First-principles data

PBEsol predicts that CuZn2Al (I4/mmm) has a density of states within about 0.4 eV of the Fermi level of 0.333 states/eV per atom. HSE12s predicts that orthorhombic copper germanium selenide has a density of states within about 0.4 eV of the Fermi level of 0.047 states/eV per atom.